Simulation summary

transition-state theory on r2SCAN+rVV10 run on amorphous Al2O3 with 7.2 OH/nm², isopropoxodimethylaluminium adsorbed on a full inhibitor layer of (dimethylamino)trimethylsilane (bound by SiMe3(NMe2) + H* → SiC3H9* + C2H7N; 2.7 per nm²), less one molecule per cell,, simulation cell cross-section 1.11 nm² (remark: not checked against measurements; one patch of a glass that a learned potential made; the slab has a lower form; with estimated vibrations) finished: Arrhenius activation energy of molecular desorption (250 °C) = 2.24 eV, log10 of the prefactor of molecular desorption in s⁻¹ (250 °C) = 20.6, log10 of the rate constant of molecular desorption in s⁻¹ (150 °C) = -6.1, log10 of the rate constant of molecular desorption in s⁻¹ (250 °C) = -1.0, log10 of the rate constant of molecular desorption in s⁻¹ (350 °C) = 2.5
transition-state theory on rev-vdW-DF2//r2SCAN+rVV10 run on amorphous Si3N4 with 4.3 NH2 and 4.3 NH per 100 Å² of surface, bis(cyclopentadienyl)ruthenium adsorbed on a full inhibitor layer of butanal (bound by butanal → C4H8O*; 0.9 per nm²), simulation cell cross-section 1.16 nm² (remark: not checked against measurements; one patch of a glass that a learned potential made; the slab has a lower form; with estimated vibrations) finished: Arrhenius activation energy of molecular desorption (250 °C) = 0.68 eV, log10 of the rate constant of molecular desorption in s⁻¹ (150 °C) = 8.2, log10 of the rate constant of molecular desorption in s⁻¹ (250 °C) = 9.7, log10 of the rate constant of molecular desorption in s⁻¹ (350 °C) = 10.8
transition-state theory on optB88-vdW//r2SCAN+rVV10 run on amorphous SiO2 with 4.1 OH/nm², tetrakis(ethylmethylamido)hafnium adsorbed on a full inhibitor layer of bis(dimethylamino)dimethylsilane (bound by SiMe2(NMe2)2 + H* → SiC4H12N* + C2H7N; 2.1 per nm²), less one molecule per cell,, simulation cell cross-section 1.45 nm² (remark: not checked against measurements; one patch of a glass that a learned potential made; the reference layer relaxed to a lower form; the slab has a lower form; with estimated vibrations) finished: Arrhenius activation energy of molecular desorption (250 °C) = 1.18 eV, log10 of the rate constant of molecular desorption in s⁻¹ (150 °C) = 6.4, log10 of the rate constant of molecular desorption in s⁻¹ (250 °C) = 9.1, log10 of the rate constant of molecular desorption in s⁻¹ (350 °C) = 10.9
transition-state theory on r2SCAN+rVV10 run on bare Ru(0001) surface, (cyclopentadienyl)tris(dimethylamido)hafnium adsorbed on a full inhibitor layer of HCOOH (bound by HCOOH → CHO2* + ½ H2; 7.6 per nm²), less one molecule per cell,, simulation cell cross-section 1.57 nm² (remark: not checked against measurements; with estimated vibrations) finished: Arrhenius activation energy of molecular desorption (250 °C) = 0.98 eV, log10 of the prefactor of molecular desorption in s⁻¹ (250 °C) = 19.1, log10 of the rate constant of molecular desorption in s⁻¹ (150 °C) = 7.4, log10 of the rate constant of molecular desorption in s⁻¹ (250 °C) = 9.7, log10 of the rate constant of molecular desorption in s⁻¹ (350 °C) = 11.2